compound  system  theory  remark  result
Rh thermal ALD process RhF6/1,3-cyclohexadiene on Rh(111)  doses: 10 Pa for 2 s then 100 Pa for 10 s, with 5 s purges, chd: 1,3-cyclohexadiene  a mean-field microkinetic model on r²SCAN+rVV10//rev-vdW-DF2 (worse than guessing on published processes)  this model missed its lab check; saturation is unsure, as dense layers rebuild the surface; the slab's lower magnetic state isn't used; no growth of Rh, with solid RhF3 favoured; that may be false, as this functional puts deposition too far uphill  net Rh GPC at 100 °C 0.00 atoms/nm²; net Rh GPC at 200 °C 0.00 atoms/nm²; net Rh GPC at 300 °C 0.00 atoms/nm²; net Rh GPC at 400 °C 0.00 atoms/nm²
RhSi deposition by thermal ALD on (011)-oriented, silicon-terminated RhSi (isostructural with MnP, b < a < c) exposed to [RhCl(PF3)2]2 and then SiH4 in each cycle  doses: 10 Pa for 2 s then 100 Pa for 10 s, with 5 s purges  a mean-field microkinetic model on RPBE//rev-vdW-DF2 (worse than guessing on published processes)  this model missed its lab check; growth from the precursor alone may be false; some by-products' volatility is assumed; saturation is unsure, as dense layers rebuild the surface; self-limited growth; the amount may depend on the film's assumed reach  net Rh GPC at 400 °C 15 atoms/nm²; net Si GPC at 400 °C 20 atoms/nm²